Simulation summary

[DFT-HSE06] Na2Ba2SrAl4F20 (P2_1/c): theoretical energy gap = 9.7 eV
[DFT-r2SCAN] Ti2Pd9Au (P4/mmm): theoretical energy gap = 0.0 eV
[DFT-HSE06] LiCe2HfS5 (Cmc2_1): theoretical energy gap = 0.0 eV
[DFT-HSE06] RbBiIF3 (C2/m): theoretical energy gap = 4.0 eV
[DFT-r2SCAN] CsBa(CO3)2 (C2/c): theoretical energy gap = 0.0 eV
[DFT-r2SCAN] La7Sn3N2 (Cmmm): theoretical energy gap = 0.0 eV
[DFT-HSE06] Co2Pt (C2/m): theoretical energy gap = 0.0 eV
[DFT-HSE06] NiTiTeO6 (P-31c): theoretical energy gap = 3.9 eV